Simulation summary

reaction Rh(EtCp)(cod)* + O* → Rh(cod)* + cyclo[C(CH2CH3)(O)CHCHCHCH]* on Rh(111) precovered with 7.6 O per nm², 1.57 nm² cell, cod: 1,5-cyclooctadiene; harmonic transition-state theory on r2SCAN+rVV10//rev-vdW-DF2 (remark: the same calculation in rev-vdW-DF2 missed its lab check on clean surfaces' barriers; includes a transfer of charge that depends on the cell, and is probably overstated; the layer has a lower arrangement that the search missed; the barrier may be too high, as the path starts above the reactants' lowest state; the layer rearranges into a higher form than its reference, and a lower one may exist; the search may have missed a lower arrangement of the layer; the barrier may be too low, as DFT didn't follow the whole path; a lower path may have been missed; DFT didn't follow the whole path; the slab's lower magnetic state isn't used; may be too fast, as any rise to the separated fragments isn't counted); log10 of the forward rate constant in s⁻¹ at 200 °C, per site at unit coverages -12.3; log10 of the forward rate constant in s⁻¹ at 300 °C, per site at unit coverages -8.0; log10 of the forward rate constant in s⁻¹ at 400 °C, per site at unit coverages -4.9